RbGeTaS5 (P-1): calculated and measured properties

### Band gap
| source | value | notes |
|---|---|---|
| lab | 1.92 eV | triclinic |
| DFT-HSE06 | 1.65 eV | calculated |
| r²SCAN+rVV10 | 1.19 eV | calculated |